| Crystal | System | Method | d(Zn–As) at the TS (bond formed) [Å] | d(C–In) at the TS (bond formed) [Å] | d(Zn–C) at the TS (bond cleaved) [Å] | Lower bound on ν_imag at the transition state [cm^-1] |
|---|---|---|---|---|---|---|
| clean InAs(001) β2(2×4) | reaction Zn(CH3)2(g) → ZnCH3* + CH3* (dissociative adsorption; ZnCH3 goes to the As atom and CH3 to the In atom) at a threefold atom at the trench's edge and the dimer atom that it bears (bare In and bare As), lateral cell area of 2.96 nm² | r2SCAN+rVV10 | 2.51 | 2.38 | 2.22 | 47 |